{"formula": "Ti4GaSnN2", "sg": "P-6m2, #187", "xc": "r2SCAN", "remark": "metallic, and in good metals electrons carry most of the heat", "electronic thermal conductivity by Wiedemann Franz at 300 K [W/(m K)]": 27, "bulk over shear modulus": 1.63, "longitudinal sound speed [km/s]": 6.94, "transverse sound speed [km/s]": 4.03, "mean sound speed [km/s]": 4.47, "Debye temperature [K]": 558, "minimum lattice thermal conductivity [W/(m K)]": 1.5}
{"formula": "NdPd2Si", "sg": "Pnma, #62", "xc": "r2SCAN", "remark": "metallic, and in good metals electrons carry most of the heat", "electronic thermal conductivity by Wiedemann Franz at 300 K [W/(m K)]": 7.6, "bulk over shear modulus": 2.97, "longitudinal sound speed [km/s]": 4.57, "transverse sound speed [km/s]": 2.20, "mean sound speed [km/s]": 2.48, "Debye temperature [K]": 279, "minimum lattice thermal conductivity [W/(m K)]": 0.71}